DFT results

compound	symmetry	system	theory	remark	result
monoclinic HfO2	-	complex formed by a hydrogen interstitial defect and a tungsten substitutional on hafnium (H_i–W_Hf), spin-polarized, total moment 2 μB at charge state +1 and 1 μB at charge state 0, not the lowest-energy structure but a metastable one at charge state +1	DD-r²SCAN + one-dimensional multiphonon theory with HSE06 coupling	the carrier changes its orbital on the way; one vibration describes it poorly; the carrier moves to other atoms on the way, and a lower barrier may exist; from an extrapolated curve; other routes probably dominate; near or past the s-wave limit, so it only shows fast capture; such values missed their lab check badly, and real capture can be far faster	direct multiphonon electron capture cross-section at room temperature, charge state +1 2.2e-12 cm²
rutile TiO2	-	technetium substitutional on titanium (TcTi), total magnetization (μB): 1 for q = +2, 2 for q = +1	HISS + one-dimensional multiphonon theory with HSE06 coupling	depends on the cell's size; the host also self-traps holes; depends on where the coupling is taken; such values missed their lab check badly, and real capture can be far faster	hole capture cross section by direct multiphonon emission at room temperature for the defect in charge state +1 6.6e-16 cm²
antiferrodistortive SrTiO3	-	ruthenium substitutional on titanium (RuTi), total magnetization (μB): 1 for q = -1, 0 for q = -2	r²SCAN + one-dimensional multiphonon theory with HSE06 coupling	the carrier changes its orbital on the way; depends on the cell's size; may include a distortion of the host itself; from an extrapolated curve; other routes probably dominate; such values missed their lab check badly, and real capture can be far faster	hole capture cross section by direct multiphonon emission at room temperature for the defect in charge state -2 2.3e-22 cm²
Ga1 N1	-	complex formed by a gallium vacancy and a silicon substitutional on gallium (VGa–SiGa), total magnetization (μB): 1 for q = -1, 0 for q = -2	HSE06 + one-dimensional multiphonon theory	from an extrapolated curve; other routes probably dominate; such values missed their lab check badly, and real capture can be far faster	hole capture cross section by direct multiphonon emission at room temperature for the defect in charge state -2 1.7e-20 cm²; hole capture cross section by direct multiphonon emission at 150 K for the defect in charge state -2 9e-21 cm²; hole capture cross section by direct multiphonon emission at 450 K for the defect in charge state -2 6.4e-20 cm²; nonradiative hole capture coefficient at room temperature, direct multiphonon emission, for a centre initially in charge state -2 1.7e-13 cm³/s; activation energy of the hole capture cross section near 300 K for charge state -2 0.06 eV
Ga1 In1 O4 Zn1	P2/m, No. 10	complex formed by a lithium substitutional on zinc and an aluminum substitutional on gallium (LiZn–AlGa), cation-ordered structure, total magnetic moment 2 μB for q = +1 and 1 μB for q = 0	HISS + one-dimensional multiphonon theory with HSE06 coupling	the pair isn't bound at some charges; the carrier changes its orbital on the way; from an extrapolated curve; such values missed their lab check badly, and real capture can be far faster	hole capture cross section by direct multiphonon emission at room temperature for the defect in charge state 0 5.4e-15 cm²
zinc-blende GaAs	F-43m	C on As's site next to a vacancy of Ga, net spin 1 μB at charge -1 and 2 μB at charge -2, in a metastable form at charge -1	DD-r²SCAN + one-dimensional multiphonon theory with HSE06 coupling	may be a broken-symmetry spin state; the pair isn't bound at some charges; from an extrapolated curve; such values missed their lab check badly, and real capture can be far faster	hole capture cross section by direct multiphonon emission at room temperature for the defect in charge state -2 1.6e-14 cm²
monoclinic ZrO2	-	gallium substitutional on zirconium (GaZr), total magnetization (μB): 1 for q = 0, 0 for q = -1	DD-r²SCAN + one-dimensional multiphonon theory with HSE06 coupling	the same atoms are lower as another defect; the host also self-traps holes; from an extrapolated curve; near or past the s-wave limit, so it only shows fast capture; such values missed their lab check badly, and real capture can be far faster	hole capture cross section by direct multiphonon emission at room temperature for the defect in charge state -1 9.7e-13 cm²
c-BN	-	iron substitutional on boron (FeB), spin-polarized, total moment 4 μB at charge state +1 and 5 μB at charge state 0, not the lowest-energy structure but a metastable one at charge state +1	DD-r²SCAN + one-dimensional multiphonon theory with HSE06 coupling	a lower electronic state was found; from an extrapolated curve; such values missed their lab check badly, and real capture can be far faster	hole capture cross section by direct multiphonon emission at room temperature for the defect in charge state 0 6.5e-15 cm²
cubic Y2O3	-	oxygen interstitial (O_i), total magnetization (μB): 1 for q = +1, 0 for q = 0	DD-r²SCAN + one-dimensional multiphonon theory with HSE06 coupling	the host also self-traps holes; from an extrapolated curve; near or past the s-wave limit, so it only shows fast capture; such values missed their lab check badly, and real capture can be far faster	hole capture cross section by direct multiphonon emission at room temperature for the defect in charge state 0 1.5e-14 cm²
monoclinic Ga2O3	-	complex formed by an oxygen vacancy and an aluminum substitutional on gallium (VO–AlGa), Ga site: 6-fold O coordination, mean distance 2.00 Å, O site: 3-fold Ga coordination, mean distance 1.87 Å, net moment 1 μB (q = +1) and 0 μB (q = 0), metastable geometry for q = +1	HSE06 + one-dimensional multiphonon theory	one charge is never the lowest (negative U); the pair isn't bound at some charges; such values missed their lab check badly, and real capture can be far faster	direct multiphonon electron capture cross-section at room temperature, charge state +1 5.3e-14 cm²; direct multiphonon electron capture cross-section at 150 K, charge state +1 3.6e-14 cm²; direct multiphonon electron capture coefficient at room temperature for the defect in charge state +1 1.2e-06 cm³/s; local Arrhenius activation energy of the electron-capture cross-section σn at about 300 K, trap charge +1 before capture 0.02 eV
hexagonal La2O3	P-3m1, No. 164	germanium substitutional on lanthanum (GeLa), total magnetization (μB): 0 for q = -1, 1 for q = -2	HSE06 + one-dimensional multiphonon theory	one charge is never the lowest (negative U); one vibration describes it poorly; from an extrapolated curve; such values missed their lab check badly, and real capture can be far faster	direct multiphonon electron capture cross-section at room temperature, charge state -1 3.8e-23 cm²; direct multiphonon electron capture cross-section at 450 K, charge state -1 7.5e-21 cm²; direct multiphonon electron capture coefficient at room temperature for the defect in charge state -1 4.4e-16 cm³/s; local Arrhenius activation energy of the electron-capture cross-section σn at about 300 K, trap charge -1 before capture 0.40 eV
4H-SiC	P6_3mc, No. 186	complex formed by a silicon vacancy and a chlorine substitutional on carbon (VSi–ClC), hk pair with h on the C sublattice and k on the Si sublattice, net magnetic moment 2 μB when the charge is +1 and 1 μB when it is 0	r²SCAN + one-dimensional multiphonon theory with HSE06 coupling	the spin is unsure; from an extrapolated curve; other routes probably dominate; such values missed their lab check badly, and real capture can be far faster	direct multiphonon electron capture cross-section at room temperature, charge state +1 5.3e-22 cm²
rutile SnO2	P4_2/mnm, No. 136	carbon substitutional on oxygen (CO), total magnetization (μB): 1 for q = +3, 0 for q = +2	DD-r²SCAN + one-dimensional multiphonon theory with HSE06 coupling	it has rearranged away from the named sites; the same atoms are lower as another defect; the carrier changes its orbital on the way; one vibration describes it poorly; from an extrapolated curve; other routes probably dominate; such values missed their lab check badly, and real capture can be far faster	direct multiphonon electron capture cross-section at room temperature, charge state +3 3.8e-15 cm²
corundum (Al2O3)	-	complex formed by an oxygen vacancy and an yttrium substitutional on aluminum (VO–YAl), total magnetization (μB): 1 for q = +3, 0 for q = +2	HSE06 + one-dimensional multiphonon theory	the repulsion is overstated; such values missed their lab check badly, and real capture can be far faster	hole capture cross section by direct multiphonon emission at room temperature for the defect in charge state +2 6.4e-24 cm²; hole capture cross section by direct multiphonon emission at 450 K for the defect in charge state +2 1.7e-22 cm²; nonradiative hole capture coefficient at room temperature, direct multiphonon emission, for a centre initially in charge state +2 5.1e-17 cm³/s; activation energy of the hole capture cross section near 300 K for charge state +2 0.22 eV
ZrSiO4	I41/amd	Al on Si's site, net spin 2 μB at charge +1 and 1 μB at charge 0	DD-r²SCAN + one-dimensional multiphonon theory with HSE06 coupling	the same atoms are lower as another defect; the carrier changes its orbital on the way; from an extrapolated curve; such values missed their lab check badly, and real capture can be far faster	hole capture cross section by direct multiphonon emission at room temperature for the defect in charge state 0 1.1e-14 cm²
β-Si3N4	-	complex formed by a germanium substitutional on silicon and a carbon substitutional on silicon (GeSi–CSi), total magnetization (μB): 1 for q = -1, 0 for q = -2	HISS + one-dimensional multiphonon theory with HSE06 coupling	such values missed their lab check badly, and real capture can be far faster	direct multiphonon electron capture cross-section at room temperature, charge state -1 2.2e-16 cm²
Si	-	complex formed by indium at a substitutional site and gallium at a substitutional site (InSi–GaSi), total magnetization (μB): 0 for q = 0, 1 for q = -1	HSE06 + one-dimensional multiphonon theory	from an extrapolated curve; such values missed their lab check badly, and real capture can be far faster	direct multiphonon electron capture cross-section at room temperature, charge state 0 1.4e-16 cm²; direct multiphonon electron capture cross-section at 150 K, charge state 0 6.1e-17 cm²; direct multiphonon electron capture cross-section at 450 K, charge state 0 1.7e-16 cm²; direct multiphonon electron capture coefficient at room temperature for the defect in charge state 0 2.8e-09 cm³/s; local Arrhenius activation energy of the electron-capture cross-section σn at about 300 K, trap charge 0 before capture 0.02 eV
bixbyite In2O3	Ia-3	Na on In's site, on the In site with 6 O neighbours at a mean 2.19 Å, net spin 1 μB at charge +1 and 0 μB at charge 0	HSE06 + one-dimensional multiphonon theory	the same atoms are lower as another defect; the carrier changes its orbital on the way; the host also self-traps holes; from an extrapolated curve; such values missed their lab check badly, and real capture can be far faster	hole capture cross section by direct multiphonon emission at room temperature for the defect in charge state 0 1.1e-15 cm²; hole capture cross section by direct multiphonon emission at 150 K for the defect in charge state 0 7.9e-16 cm²; hole capture cross section by direct multiphonon emission at 450 K for the defect in charge state 0 1.3e-15 cm²; nonradiative hole capture coefficient at room temperature, direct multiphonon emission, for a centre initially in charge state 0 5.8e-09 cm³/s; activation energy of the hole capture cross section near 300 K for charge state 0 0.01 eV
ordered Hf0.5Zr0.5O2	Pc, No. 7	nitrogen interstitial defect (N_i), total magnetization (μB): 0 for q = +1, 1 for q = 0	DD-r²SCAN + one-dimensional multiphonon theory with HSE06 coupling	a lower electronic state was found; one vibration describes it poorly; the host also self-traps holes; such values missed their lab check badly, and real capture can be far faster	hole capture cross section by direct multiphonon emission at room temperature for the defect in charge state 0 6.2e-18 cm²
In1 P1	-	osmium substitutional on indium (OsIn), total magnetization (μB): 0 for q = +1, 1 for q = 0	r²SCAN + one-dimensional multiphonon theory with HSE06 coupling	other routes probably dominate; such values missed their lab check badly, and real capture can be far faster	hole capture cross section by direct multiphonon emission at room temperature for the defect in charge state 0 3.3e-23 cm²
Ga1 P1	-	rhenium substitutional on gallium (ReGa), total magnetization (μB): 0 for q = 0, 1 for q = -1	r²SCAN + one-dimensional multiphonon theory with HSE06 coupling	from an extrapolated curve; such values missed their lab check badly, and real capture can be far faster	direct multiphonon electron capture cross-section at room temperature, charge state 0 2.8e-15 cm²
Al1 N1	-	titanium substitutional on aluminum (TiAl), total magnetization (μB): 1 for q = 0, 2 for q = -1	r²SCAN + one-dimensional multiphonon theory with HSE06 coupling	such values missed their lab check badly, and real capture can be far faster	direct multiphonon electron capture cross-section at room temperature, charge state 0 1e-16 cm²
wurtzite ZnO	P63mc	P on O's site, net spin 1 μB at charge +2 and 0 μB at charge +1	r²SCAN + one-dimensional multiphonon theory with HSE06 coupling	one charge is never the lowest (negative U); the spin is unsure; other routes probably dominate; such values missed their lab check badly, and real capture can be far faster	direct multiphonon electron capture cross-section at room temperature, charge state +2 6.8e-16 cm²
Al1 As1	-	vanadium substitutional on aluminum, total magnetization (μB): 2 for q = 0, 3 for q = -1	DD-r²SCAN + one-dimensional multiphonon theory with HSE06 coupling	from an extrapolated curve; such values missed their lab check badly, and real capture can be far faster	direct multiphonon electron capture cross-section at room temperature, charge state 0 4e-17 cm²
α-quartz SiO2	-	complex formed by a silicon vacancy and a phosphorus substitutional on silicon (VSi–PSi), spin-polarized, total moment 1 μB at charge state -2 and 0 μB at charge state -3, not the lowest-energy structure but a metastable one at charge state -3	r²SCAN + one-dimensional multiphonon theory with HSE06 coupling	one charge is never the lowest (negative U); an unsure charge correction; one vibration describes it poorly; the repulsion is overstated; such values missed their lab check badly, and real capture can be far faster	direct multiphonon electron capture cross-section at room temperature, charge state -2 9.4e-23 cm²
sphalerite (ZnS)	-	hydrogen interstitial defect (H_i), total magnetization (μB): 1 for q = 0, 0 for q = -1	HISS + one-dimensional multiphonon theory with HSE06 coupling	one charge is never the lowest (negative U); other routes probably dominate; such values missed their lab check badly, and real capture can be far faster	hole capture cross section by direct multiphonon emission at room temperature for the defect in charge state -1 4.9e-20 cm²
zincblende Si0.5Ge0.5	F-43m, No. 216	complex formed by a hydrogen interstitial defect and a germanium vacancy (H_i–V_Ge), atomically ordered alloy, net magnetization 1 μB/cell (q = 0), 0 μB/cell (q = -1)	r²SCAN + one-dimensional multiphonon theory with HSE06 coupling	the same atoms are lower as another defect; the spin is unsure; a lower electronic state was found; the carrier changes its orbital on the way; from an extrapolated curve; other routes probably dominate; near or past the s-wave limit, so it only shows fast capture; such values missed their lab check badly, and real capture can be far faster	hole capture cross section by direct multiphonon emission at room temperature for the defect in charge state -1 5.9e-13 cm²
zinc-blende GaSb	F-43m	O on Sb's site, net spin 0 μB at charge +1 and 1 μB at charge 0	r²SCAN + one-dimensional multiphonon theory with HSE06 coupling	one charge is never the lowest (negative U); such values missed their lab check badly, and real capture can be far faster	direct multiphonon electron capture cross-section at room temperature, charge state +1 5.1e-13 cm²; hole capture cross section by direct multiphonon emission at room temperature for the defect in charge state 0 4e-15 cm²